DFT results

Stillinger-Weber (force field) run on ordered ZnS₀.₇₅Se₀.₂₅ [P3m1], biaxial ε∥ = +1%, (112̄0) plane finished: E(ε) − E(0) = 1.502 meV atom⁻¹, mean in-plane stress σ∥ (positive = tensile) = 1.104 GPa
PET-OMAD-S (machine-learned potential) run on C₂SiV [P3m1], (0001) biaxial strain, ε∥ = +1.6%, ε⊥ = 0 finished: E(ε) − E(0) = 8.316 meV atom⁻¹, mean in-plane stress σ∥ (positive = tensile) = 7.450 GPa
RPBE run on ZrO2 [P42/nmc] (remark: doubtful: it includes the strain energy of another functional's geometry) finished: energy relative to the fluorite phase = -44.22 meV atom⁻¹
GGA-PBE run on HfSiC2 [P3m1], +1.5% shear strain between [1-100] and [0001] (remark: doubtful) finished: static εr = 16.7